Computed values

ωB97M-V/SMD//B3LYP-D4 gives F⁻-induced cleavage of the Si-C bond of SiF$_3$-CH$_2$F in water (cluster model of an as-deposited or plasma-treated low-k film) (extra explicit waters: 3, etchant: 1 M, mechanism: associative) (remark: this method missed its lab check; no saddle was found, so a constrained structure stands in for it) an E$_{el}$(TS1, Si-F formation) − E$_{el}$(separated reactants) of -26.4 kJ mol⁻¹.